First-principles data

When NaCl-type YAs is calculated with DFT-PBEsol, the bulk resistivity at room temperature is 20.8 μΩ cm. We ran DFT-PBEsol on LiAg3 [Pm-3m, no. 221] and found that its bulk resistivity at room temperature is 3.1 μΩ cm. When Ta4NiGe [I422, no. 97] is calculated with DFT-PBEsol, the bulk resistivity at room temperature is 88.3 μΩ cm. We ran DFT-r2SCAN on Rb4Au7Sn2 [R-3m] and found that its bulk resistivity at room temperature is 87.9 μΩ cm. We ran DFT-PBEsol on Hf2CAs [P63/mmc, no. 194] and found that its bulk resistivity at room temperature is 38.4 μΩ cm. When LaIrSi2 [Cmcm, no. 63] is calculated with DFT-r2SCAN, the bulk resistivity at room temperature is 32.1 μΩ cm. When Zr4CON2 [I4/mmm, no. 139] is calculated with DFT-PBEsol, the bulk resistivity at room temperature is 14.7 μΩ cm. We ran DFT-r2SCAN on Ni3InGa2 [P6/mmm] and found that its bulk resistivity at room temperature is 8.9 μΩ cm.